{"compound": "bare Cu(111)", "system": "ordered monolayer of C6H6O (R-OH → RO* + ½ H2, R = phenyl), 4.55 molecules per nm², 2 per cell", "method": "rev-vdW-DF2", "average number of bonds formed with the substrate [per molecule]": 3, "average length of the bonds between the molecule's oxygen and surface copper [angstrom]": 2.06}
{"compound": "bare TiN(100)", "system": "ordered monolayer of the carboxylic acid C3H6O2 (R-COOH → RCOO* + ½ H2, R = ethyl), 3.2 molecules per nm², 2 per cell", "method": "rev-vdW-DF2", "average number of bonds formed with the substrate [per molecule]": 2, "average length of the bonds between the molecule's oxygen and surface titanium [angstrom]": 2.08}